Computed values

compound, case, method, remark, quadrupole coupling C_Q of ¹⁷O [MHz], field-gradient asymmetry η
amorphous InGaZnO₄ (a-InGaZnO₄), "O atom (bonded to 2 In, 1 Ga and 1 Zn; 3.63 Å from the defect) at an O vacancy (charge 0; the missing O was bonded to 3 In and 1 Ga; nearest metals Ga at 1.8 Å, In at 2.0 Å, In at 2.3 Å, In at 2.6 Å and Ga at 3.6 Å)", r2SCAN, such values missed their lab check; a learned potential made the glass; it may ionize in a larger cell, 4.04, 0.68